Simulation summary

fluorite-type PtSn$_2$, (111) biaxial strain, ε = +2% / optB88-vdW (remark: without LO-TO splitting) / maximum zone-center phonon frequency (no LO-TO splitting) 129 cm-1
ZrTiTe4 (P2/m), at 1.5 GPa / r²SCAN+D3(BJ) (remark: without LO-TO splitting) / maximum zone-center phonon frequency (no LO-TO splitting) 259 cm-1
VPt (P4/mmm, No. 123), ε_[001] = +2%, uniaxial / HSE06 (remark: without LO-TO splitting) / maximum zone-center phonon frequency (no LO-TO splitting) 223 cm-1
CdZn2HgSeTe3 (Cm), +2% biaxial strain in the (001) plane, other dimensions held / HSE06 (remark: without LO-TO splitting) / maximum zone-center phonon frequency (no LO-TO splitting) 168 cm-1
InGa$_2$N$_2$As (P3m1, No. 156), +3.6% biaxial strain parallel to (10-10), zero out-of-plane strain / r²SCAN (remark: without LO-TO splitting) / maximum zone-center phonon frequency (no LO-TO splitting) 592 cm-1
SnWS$_2$Te$_2$ (P3m1, No. 156) / r²SCAN+rVV10 (remark: without LO-TO splitting) / maximum zone-center phonon frequency (no LO-TO splitting) 378 cm-1
BiSbTe$_2$Br$_2$ (Pm, No. 6) / rVV10 (remark: without LO-TO splitting) / maximum zone-center phonon frequency (no LO-TO splitting) 167 cm-1
BaY4Ca (P4/mmm) / SevenNet-0 (machine-learned potential) (remark: without LO-TO splitting) / maximum zone-center phonon frequency (no LO-TO splitting) 125 cm-1
Bi$_2$GeO$_5$ (Cmc2$_1$, No. 36), (100) biaxial strain, ε = -0.75% / GGA-PBEsol (remark: without LO-TO splitting) / maximum zone-center phonon frequency (no LO-TO splitting) 798 cm-1
ScNbO$_4$ (F-43m, No. 216) / HSE06 (remark: without LO-TO splitting) / maximum zone-center phonon frequency (no LO-TO splitting) 1005 cm-1
Tl$_2$Se (P-3m1, No. 164) / optB86b-vdW (remark: without LO-TO splitting) / maximum zone-center phonon frequency (no LO-TO splitting) 99 cm-1
Y6InBiO2 (Fm-3m), +1% uniaxial strain along [110] / HSE06 (remark: without LO-TO splitting) / maximum zone-center phonon frequency (no LO-TO splitting) 364 cm-1
PdSnSb$_2$ (Cmmm, No. 65) / HISS (remark: without LO-TO splitting) / maximum zone-center phonon frequency (no LO-TO splitting) 192 cm-1
Na$_3$TaSe$_4$ (I-42m, No. 121) / r²SCAN+D3(BJ)-ATM (remark: without LO-TO splitting) / maximum zone-center phonon frequency (no LO-TO splitting) 278 cm-1
Tl$_2$H$_2$I$_3$Br (Fmm2, No. 42), +1% biaxial strain parallel to (001), zero out-of-plane strain / GGA-PBEsol (remark: without LO-TO splitting) / maximum zone-center phonon frequency (no LO-TO splitting) 1141 cm-1
Sn$_7$S$_5$SeTe (R3m, No. 160) / MACE-MPA-0 (machine-learned potential) (remark: without LO-TO splitting) / maximum zone-center phonon frequency (no LO-TO splitting) 225 cm-1